According to LDA on r2SCAN geometries, the intrinsic stacking fault on (111) in zinc sulphide (F$\bar{4}$3m) (with 2×10²⁰ free electrons per cm³) (remark: not checked against measurements) has a planar fault energy of 18.2 mJ/m².
At the DFT (r2SCAN) level, the antiphase boundary on (110) in indium arsenide (F$\bar{4}$3m) (after sliding sideways from the ideal structure, under 3% tensile strain along the plane's normal, counting the work against that constant stress) (remark: not checked against measurements) shows a planar fault energy of 426 mJ/m².
At the DFT (r2SCAN) level, the antiphase boundary on (110) in zinc telluride (F$\bar{4}$3m) (after sliding sideways from the ideal structure) (remark: not checked against measurements) shows a planar fault energy of 1190 mJ/m².
At the LDA on r2SCAN geometries level, the I1 stacking fault on (0001) in AlN (P63mc) (with 2×10²⁰ free electrons per cm³) (remark: not checked against measurements) shows a planar fault energy of 70.9 mJ/m².
At the DFT (r2SCAN) level, the extrinsic stacking fault on (111) in silicon (Fd$\bar{3}$m) (remark: not checked against measurements) shows a planar fault energy of 41.8 mJ/m² and an unrelaxed fault energy of 46.1 mJ/m².
At the PBEsol on r2SCAN geometries level, the intrinsic stacking fault on (111) in zinc selenide (F$\bar{4}$3m) (under 3% compressive strain along the plane's normal, counting the work against that constant stress) (remark: not checked against measurements) shows a planar fault energy of 29.2 mJ/m².
At the DFT (r2SCAN) level, the antiphase boundary on (110) in gallium antimonide (F$\bar{4}$3m) (with 2×10²⁰ free holes per cm³) (remark: not checked against measurements) shows a planar fault energy of 189 mJ/m².
At the PBEsol on r2SCAN geometries level, the prismatic stacking fault on (11-20) in beryllium oxide (P6$_3$mc) (with a shift of 1/2[1-101]) (remark: not checked against measurements) shows a planar fault energy of 1069 mJ/m².
At the HSE06 on r2SCAN geometries level, the inversion domain boundary of the type IDB* on (11-20) in SiC (P63mc) (remark: not checked against measurements) shows a planar fault energy of 540 mJ/m².
According to HSE06 on r2SCAN geometries, the coherent twin boundary on (111) in CdTe (F-43m) (a rotation twin, under 3% tensile strain along the plane's normal, counting the work against that constant stress) (remark: not checked against measurements) has a planar fault energy of 3.4 mJ/m².
According to PBEsol on r2SCAN geometries, the I1 stacking fault on (0001) in beryllium (P6$_3$/mmc) (remark: not checked against measurements) has a planar fault energy of 229 mJ/m².
At the PBEsol on r2SCAN geometries level, the extrinsic stacking fault on (0001) in scandium (P6$_3$/mmc) (remark: not checked against measurements) shows a planar fault energy of 262 mJ/m².